Calculations on one Ta atom on free-standing monolayer 1T-ZrS2 with two S vacancies, one in each face and as close as they can be with rev-vdW-DF2 on r2SCAN+rVV10 geometries (remark: the same calculation in r2SCAN+rVV10 missed its lab check; includes a lasting relaxation of the sheet; the empty opening is metastable; a lower state that displaces an atom of the sheet isn't counted) yield a binding energy at the most stable site, relative to the free atom (positive = bound) of 6.34 eV and an energy of the most strongly bound site measured from the adatom state on the pristine sheet of -0.26 eV. Calculations on one Cu atom on free-standing monolayer 1H-WS2 with a vacancy of one W and all its six S neighbours with RPBE on r2SCAN+rVV10 geometries (remark: the same calculation in r2SCAN+rVV10 missed its lab check; the empty opening is metastable) yield a binding energy at the most stable site, relative to the free atom (positive = bound) of 4.52 eV and an energy of the most strongly bound site measured from the adatom state on the pristine sheet of -3.98 eV. With HSE06+rVV10 on r2SCAN+rVV10 geometries, we obtain for Sc single atom on pristine 1T-phase PtSe2 monolayer, free-standing (remark: the same calculation in r2SCAN+rVV10 missed its lab check) a binding energy at the most stable site, relative to the free atom (positive = bound) of 5.46 eV. With RPBE on r2SCAN+rVV10 geometries, we obtain for one Ru atom on free-standing monolayer 1H-WSe2 with O in place of one Se of the upper face (remark: the same calculation in r2SCAN+rVV10 missed its lab check; a lower state that displaces an atom of the sheet isn't counted) a binding energy at the most stable site, relative to the free atom (positive = bound) of 1.80 eV and an energy of the most strongly bound site measured from the adatom state on the pristine sheet of -0.20 eV. With HSE06+rVV10 on r2SCAN+rVV10 geometries, we obtain for one Ni atom on free-standing single-layer h-BN with one missing B atom, under 2% biaxial tensile strain (remark: the same calculation in r2SCAN+rVV10 missed its lab check) a binding energy at the most stable site, relative to the free atom (positive = bound) of 7.58 eV, a saddle-point energy for permeation relative to the free atom of -6.84 eV, an energy of the most strongly bound site measured from the adatom state on the pristine sheet of -7.25 eV and a transition-state energy for passing through the sheet, relative to an adatom on the pristine sheet of -6.52 eV. With r2SCAN meta-GGA, we obtain for a pair of substitutional Ru and Cl atoms on the Cu sublattice of cubic copper (space group Fm-3m, No. 225) (108-site supercell) (remark: this method missed its lab check on indium's pairs in Cu and Ag; the interaction reaches far, so further shells and periodic images may matter) a maximum binding energy among the configurations examined (attraction positive) of 0.078 eV. Calculations on one V atom on free-standing monolayer 1H-WS2 with two neighbouring S vacancies in the upper face with rev-vdW-DF2 on r2SCAN+rVV10 geometries (remark: the same calculation in r2SCAN+rVV10 missed its lab check) yield a binding energy at the most stable site, relative to the free atom (positive = bound) of 4.35 eV, a saddle-point energy for permeation relative to the free atom of -1.40 eV, an energy of the most strongly bound site measured from the adatom state on the pristine sheet of -2.14 eV and a transition-state energy for passing through the sheet, relative to an adatom on the pristine sheet of 0.80 eV. Calculations on one Co atom on free-standing pristine monolayer h-BN, at 6% biaxial tension with HSE06+rVV10 on r2SCAN+rVV10 geometries (remark: the same calculation in r2SCAN+rVV10 missed its lab check) yield a binding energy at the most stable site, relative to the free atom (positive = bound) of 0.46 eV and a saddle-point energy for permeation relative to the free atom of 1.89 eV. With HSE06+rVV10 on r2SCAN+rVV10 geometries, we obtain for a single Ru atom on free-standing graphene with an O-doped divacancy (4 rim C atoms replaced by O) (remark: the same calculation in r2SCAN+rVV10 missed its lab check) a binding energy at the most stable site, relative to the free atom (positive = bound) of 1.54 eV and an energy of the most strongly bound site measured from the adatom state on the pristine sheet of -0.18 eV. With HSE06+rVV10 on r2SCAN+rVV10 geometries, we obtain for one Mg atom on free-standing graphene bearing a double vacancy with 4 rim substitutions alternating between N and O (remark: the same calculation in r2SCAN+rVV10 missed its lab check) a binding energy at the most stable site, relative to the free atom (positive = bound) of 3.32 eV and an energy of the most strongly bound site measured from the adatom state on the pristine sheet of -3.15 eV. With RPBE on r2SCAN+rVV10 geometries, we obtain for one V atom on free-standing monolayer h-BN with a six-atom hole (one ring) (remark: the same calculation in r2SCAN+rVV10 missed its lab check) a binding energy at the most stable site, relative to the free atom (positive = bound) of 5.57 eV and an energy of the most strongly bound site measured from the adatom state on the pristine sheet of -5.29 eV. Calculations on one Zr atom on free-standing monolayer h-BN with a four-atom hole (one N and its three neighbours) whose 6 rim atoms are replaced by O with r2SCAN+rVV10 (remark: this method missed its lab check) yield a binding energy at the most stable site, relative to the free atom (positive = bound) of 1.52 eV, a relative energy of the deepest site (zero: Zr atom in its bulk) of 4.44 eV and an energy of the most strongly bound site measured from the adatom state on the pristine sheet of -0.50 eV. With HSE06+rVV10 on r2SCAN+rVV10 geometries, we obtain for one Rh atom on free-standing pristine monolayer 1T-PtSe2 (remark: the same calculation in r2SCAN+rVV10 missed its lab check; may not be converged) a binding energy at the most stable site, relative to the free atom (positive = bound) of 2.44 eV and a saddle-point energy for permeation relative to the free atom of -0.90 eV. Calculations on Na single atom on pristine 1T-phase ZrS2 monolayer, free-standing with HSE06+rVV10 on r2SCAN+rVV10 geometries (remark: the same calculation in r2SCAN+rVV10 missed its lab check) yield a binding energy at the most stable site, relative to the free atom (positive = bound) of 2.45 eV. With HSE06+rVV10 on r2SCAN+rVV10 geometries, we obtain for a lone Pd atom on a free-standing graphene membrane with a 21.8° tilt grain boundary consisting of pentagons and heptagons (remark: the same calculation in r2SCAN+rVV10 missed its lab check) a binding energy at the most stable site, relative to the free atom (positive = bound) of 1.44 eV, a saddle-point energy for permeation relative to the free atom of 6.12 eV, an energy of the most strongly bound site measured from the adatom state on the pristine sheet of -0.25 eV and a transition-state energy for passing through the sheet, relative to an adatom on the pristine sheet of 7.31 eV. With HSE06+rVV10 on r2SCAN+rVV10 geometries, we obtain for one Re atom on unsupported monolayer 1H-MoS2 with a 21.8° tilt boundary of pentagon-heptagon pairs, Mo-Mo bonded (remark: the same calculation in r2SCAN+rVV10 missed its lab check; a second code binds it more weakly) a binding energy at the most stable site, relative to the free atom (positive = bound) of 6.25 eV.